Task: estimate the r2SCAN+rVV10//rev-vdW-DF2 result for the elementary step Co(CO)3(NO)* → Co(CO)2(NO)* + CO* over the Si termination of CoSi2(111) in the presence of preadsorbed cobalt (5.4 atoms/nm²) (surface cell area 1.12 nm²) (remark: the same calculation in rev-vdW-DF2 missed its lab check on clean surfaces' barriers; may include the slab's own magnetism; no saddle was found on the path; it binds differently on the clean surface; the clean surface's value is doubtful; the top lies below the separated reactants or products).
Answer: E_max(covered) − E_max(clean) along the proposed path, each referenced to the gas -3.08 eV

Task: estimate the r2SCAN+rVV10 result for a gain peak (mostly the C-C stretch of CH bonded to two C and Ru) in the infrared difference spectrum (after less before, reacting groups only, field normal to the surface, 20 cm-1 line width) of the step RuCp2 → Ru(C5H5)* + C5H5* on clean Ru(0001) (cell area 1.0 nm²) (remark: such values missed their lab check in r2SCAN+rVV10; the product may have lower forms).
Answer: harmonic frequency ω 1127 cm-1